DFT results

Q: What does DFT (PBEsol) give for CoFe(11-20) surface in #187 (8.6 Å film) (remark: doubtful)?
A: The theoretical bandgap is 0.00 eV.
In the lab, bulk CoFe (phase not stated) shows a band gap of 0 eV (metallic, no gap).